Calculated properties

[r2SCAN+rVV10] clean (110) surface of molybdenum, bis(acetylacetonato)dioxomolybdenum adsorbed on a full inhibitor layer of bis(dimethylamino)dimethylsilane (bound by SiMe2(NMe2)2 → SiC6H17N2* + ½ H2; 2.0 per nm²), less one molecule per cell,, in-plane cell area 1.54 nm²: shortest oxygen–molybdenum distance, from the molecule to the surface = 2.07 Å, elevation of the precursor's Mo above the highest non-hydrogen atom of the undisturbed layer = -2.2 Å, Bader net charge of the adsorbate = -2.25 e